- LuSi2NbO8 (I-4m2, No. 119): HSE06 hybrid DFT calculated band gap Eg 4.23 eV